Computed values

solid Ga2(C10H22N2O2)(iPr)4 (C10H22N2O2 has SMILES CC(C)(C)N([O-])CCN([O-])C(C)(C)C), molecular crystal, space group P21/c, 4 formula units per primitive cell by r2SCAN+rVV10//rev-vdW-DF2 (remark: the same calculation in rev-vdW-DF2 missed its lab check on differences between like compounds) -> static sublimation energy (no vibrations) 148.6 kJ/mol, sublimation enthalpy at 298 K (estimated as the static energy minus 2RT) 143.7 kJ/mol
solid Co(C5Me5)(cod), molecular crystal, space group P21/c, 4 formula units per primitive cell by r2SCAN-D4//rev-vdW-DF2 (remark: the same calculation in rev-vdW-DF2 missed its lab check on differences between like compounds) -> static sublimation energy (no vibrations) 99.0 kJ/mol, sublimation enthalpy at 298 K (estimated as the static energy minus 2RT) 94.1 kJ/mol, D4 dispersion part of the static sublimation energy 68.8 kJ/mol
sublimation 1/2 Al2(NHtBu)2Cl4(s) → AlC4Cl2H10N(g), molecular crystal, space group P21/c, 2 formula units per primitive cell, hypothetical packing copied from the Ga analogue by r2SCAN+rVV10//rev-vdW-DF2 (remark: the same calculation in rev-vdW-DF2 missed its lab check on differences between like compounds) -> static sublimation energy (no vibrations) 209.6 kJ/mol, sublimation enthalpy at 298 K 203.5 kJ/mol
solid Zr(C17H29)(C7H7) (C17H29 has SMILES CC(C)c1c[c-](C(C)C)c(C(C)C)c1C(C)C, C7H7 has SMILES C1=CC=C[CH-]C=C1), molecular crystal, space group P21/c, 4 formula units per primitive cell by PBE0-D4//rev-vdW-DF2 (remark: the same calculation in rev-vdW-DF2 missed its lab check on differences between like compounds) -> static sublimation energy (no vibrations) 110.1 kJ/mol, sublimation enthalpy at 298 K (estimated as the static energy minus 2RT) 105.1 kJ/mol, D4 dispersion part of the static sublimation energy 125.9 kJ/mol
solid C2H4Cl6Si2 (SMILES Cl[Si](Cl)(Cl)CC[Si](Cl)(Cl)Cl), molecular crystal, space group P21/c, 2 formula units per primitive cell by rev-vdW-DF2 (remark: this method missed its lab check on differences between like compounds; this functional's sublimation energies depend on the pseudopotentials) -> static sublimation energy (no vibrations) 89.4 kJ/mol, sublimation enthalpy at 298 K 84.9 kJ/mol, energy to separate the crystal into unrelaxed molecules 90.4 kJ/mol, energy change of a free molecule on relaxing from its shape in the crystal -1.0 kJ/mol
solid Pt(C9H5F5NO)2 (C9H5F5NO has SMILES [O-]C(=Cc1ccccn1)C(F)(F)C(F)(F)F), molecular crystal, space group P21/c, 2 formula units per primitive cell, hypothetical packing copied from the Pd analogue by rev-vdW-DF2 (remark: this method missed its lab check on differences between like compounds; this functional's sublimation energies depend on the pseudopotentials) -> static sublimation energy (no vibrations) 156.6 kJ/mol, sublimation enthalpy at 298 K (estimated as the static energy minus 2RT) 151.6 kJ/mol, energy to separate the crystal into unrelaxed molecules 160.9 kJ/mol, energy change of a free molecule on relaxing from its shape in the crystal -4.4 kJ/mol
solid Rh(C11H18P)(CO) (C11H18P has SMILES CCP(CC)CCc1cc[cH-]c1), molecular crystal, space group Pna21, 4 formula units per primitive cell by rev-vdW-DF2 (remark: this method missed its lab check on differences between like compounds; this functional's sublimation energies depend on the pseudopotentials) -> static sublimation energy (no vibrations) 114.2 kJ/mol, sublimation enthalpy at 298 K (estimated as the static energy minus 2RT) 109.3 kJ/mol, energy to separate the crystal into unrelaxed molecules 123.0 kJ/mol, energy change of a free molecule on relaxing from its shape in the crystal -8.8 kJ/mol
solid Al(thf)Cl3, molecular crystal, space group P21, hypothetical packing copied from the Ga analogue by r2SCAN+rVV10//rev-vdW-DF2 (remark: the same calculation in rev-vdW-DF2 missed its lab check on differences between like compounds) -> static sublimation energy (no vibrations) 105.8 kJ/mol, sublimation enthalpy at 298 K 101.2 kJ/mol
solid Ti(C8H16O2S)2 (C8H16O2S has SMILES CC(C)([O-])CSCC(C)(C)[O-]), molecular crystal, space group C2/c, 2 formula units per primitive cell by r2SCAN+rVV10//rev-vdW-DF2 (remark: the same calculation in rev-vdW-DF2 missed its lab check on differences between like compounds) -> static sublimation energy (no vibrations) 138.1 kJ/mol, sublimation enthalpy at 298 K (estimated as the static energy minus 2RT) 133.2 kJ/mol
sublimation Mg2(iPr-amd)4(s) → Mg2(iPr-amd)4(g), molecular crystal, space group C2/c, 2 formula units per primitive cell by r2SCAN-D4//rev-vdW-DF2 (remark: the same calculation in rev-vdW-DF2 missed its lab check on differences between like compounds) -> static sublimation energy (no vibrations) 147.3 kJ/mol, sublimation enthalpy at 298 K (estimated as the static energy minus 2RT) 142.4 kJ/mol, D4 dispersion part of the static sublimation energy 108.9 kJ/mol
sublimation 1/2 Cu2(C8H17N2O)2(s) → CuC8H17N2O(g) (C8H17N2O has SMILES COC(=NC(C)C)[N-]C(C)C), molecular crystal, space group P-1, 4 formula units per primitive cell by rev-vdW-DF2 (remark: this method missed its lab check on differences between like compounds; this functional's sublimation energies depend on the pseudopotentials) -> static sublimation energy (no vibrations) 299.5 kJ/mol, sublimation enthalpy at 298 K (estimated as the static energy minus 2RT) 294.5 kJ/mol
the sublimation 1/2 Ti2(C6H12O2)2(dmae)4(s) → TiC14H32N2O4(g) (C6H12O2 has SMILES CC(C)([O-])C(C)(C)[O-]), molecular crystal, space group P-1, 1 formula unit per primitive cell by r2SCAN+rVV10//rev-vdW-DF2 (remark: the same calculation in rev-vdW-DF2 missed its lab check on differences between like compounds) -> static sublimation energy (no vibrations) 124.7 kJ/mol, sublimation enthalpy at 298 K (estimated as the static energy minus 2RT) 119.7 kJ/mol
solid Ir(C15H23Si2)(cod) (C15H23Si2 has SMILES C[Si](C)(C)c1cc([Si](C)(C)C)[c-]2ccccc12), molecular crystal, space group P21/c, 4 formula units per primitive cell, hypothetical packing copied from the Co analogue by r2SCAN-D4//rev-vdW-DF2 (remark: the same calculation in rev-vdW-DF2 missed its lab check on differences between like compounds) -> static sublimation energy (no vibrations) 123.5 kJ/mol, sublimation enthalpy at 298 K (estimated as the static energy minus 2RT) 118.5 kJ/mol, D4 dispersion part of the static sublimation energy 94.4 kJ/mol
solid In(C9H15N2)(Me)2 (C9H15N2 has SMILES CC(C)(C)NCc1ccc[n-]1), molecular crystal, space group P21/c, 4 formula units per primitive cell, hypothetical packing copied from the Al analogue by r2SCAN-D4//rev-vdW-DF2 (remark: the same calculation in rev-vdW-DF2 missed its lab check on differences between like compounds; the real compound may be bridged, and far less volatile) -> static sublimation energy (no vibrations) 111.0 kJ/mol, sublimation enthalpy at 298 K (estimated as the static energy minus 2RT) 106.0 kJ/mol, D4 dispersion part of the static sublimation energy 58.2 kJ/mol
solid Ga(C3H9As)I3 (C3H9As has SMILES C[As](C)C), molecular crystal, space group P-1 by r2SCAN+rVV10//rev-vdW-DF2 (remark: the same calculation in rev-vdW-DF2 missed its lab check on differences between like compounds) -> static sublimation energy (no vibrations) 110.4 kJ/mol, sublimation enthalpy at 298 K 106.0 kJ/mol
solid Nb(C9H20N3)(NMe2)4 (C9H20N3 has SMILES CCN=C([N-]C(C)(C)C)N(C)C), molecular crystal, space group P21/c, 4 formula units per primitive cell, hypothetical packing copied from the Ta analogue by rev-vdW-DF2 (remark: this method missed its lab check on differences between like compounds; this functional's sublimation energies depend on the pseudopotentials) -> static sublimation energy (no vibrations) 125.1 kJ/mol, sublimation enthalpy at 298 K 122.5 kJ/mol, energy to separate the crystal into unrelaxed molecules 129.2 kJ/mol, energy change of a free molecule on relaxing from its shape in the crystal -4.1 kJ/mol